DFT results

When tetragonal Nb2HfTe2 (space group No. 139) is calculated with HSE06 hybrid DFT, the calculated band-gap energy is 0.00 eV.
When rhombohedral Ag4MgP2 (space group No. 166) is calculated with r2SCAN meta-GGA, the calculated band-gap energy is 0.00 eV.
When monoclinic TiHfCa2P4 (space group No. 10) is calculated with HSE06 hybrid DFT, the calculated band-gap energy is 0.00 eV.
We ran HSE06 hybrid DFT on CeGdCl3 (space group C2/m) and found that its calculated band-gap energy is 1.02 eV.
When Ir8Zn (space group I4/mmm) is calculated with r2SCAN meta-GGA, the calculated band-gap energy is 0.00 eV.
We ran HSE06 hybrid DFT on rhombohedral Mn4MgS8 (space group No. 166) and found that its calculated band-gap energy is 0.00 eV.
We ran HSE06 hybrid DFT on monoclinic Ag3BaSb2 (space group No. 12) and found that its calculated band-gap energy is 0.00 eV.
When orthorhombic Ru3Ta5 (space group No. 65) is calculated with r2SCAN meta-GGA, the calculated band-gap energy is 0.00 eV.
When Cs2Li2RhO4 (space group Immm) is calculated with HSE06 hybrid DFT, the calculated band-gap energy is 1.82 eV.
When MgZn4Te5 (space group P3m1) is calculated with HSE06 hybrid DFT, the calculated band-gap energy is 2.29 eV.
We ran HSE06 hybrid DFT on trigonal Rb2CsH3 (space group No. 164) and found that its calculated band-gap energy is 3.54 eV.
We ran HSE06 hybrid DFT on monoclinic BeKCsBr4 (space group No. 11) and found that its calculated band-gap energy is 5.91 eV.
We ran r2SCAN meta-GGA on LaNi2Ga5 (space group Immm) and found that its calculated band-gap energy is 0.00 eV.
When BaEr2Se4 (space group Pnma) is calculated with HSE06 hybrid DFT (remark: 4f levels left out), the calculated band-gap energy is 2.10 eV.
We ran HSE06 hybrid DFT on Ra2PuSnO6 (space group Fm-3m) and found that its calculated band-gap energy is 3.30 eV.
We ran r2SCAN+rVV10 on BiAgCs2Br6 double perovskite and found that its calculated band-gap energy is 1.60 eV. In experiments on it, the band gap is 1.9 eV (double perovskite).